Calculated properties

Within r2SCAN meta-GGA, the recoil ejection of Ge from the surface of bare Si0.5Ge0.5(100), with buckled dimers (p(2×2)) (kick 50° from the outward normal at a random open azimuth to the Ge atom, which has 2 Ge-Ge and 1 Ge-Si bonds to the surface and is outermost, 1.22 nm² cell at 0 K) (remark: Bader's method divides the host's own bonds unreliably) is found to have a Bader charge of the kicked Ge (before the kick) of 0.06 e, a mean Bader charge of the Ge bonded to it (before the kick) of -0.21 e and a mean Bader charge of the Si bonded to it (before the kick) of 0.03 e.